Calculated properties

ordered SrZr0.5Ti0.5O3 (P4mm, no. 99) by PBEsol → density 5.200 g/cm³, mean distance to the nearest neighbour 2.077 Å, lattice constant a 5.638 Å, lattice constant c 4.122 Å